monoclinic Cu4CdBaO6 (space group C2/m, #12) was studied in OFR2 (remark: doubtful: the cell and its end members may not have kept one structure), where its mixing energy relative to BaCu2O3 and CdCu2O3 in the Cmmm structure equals 34.23 meV/atom.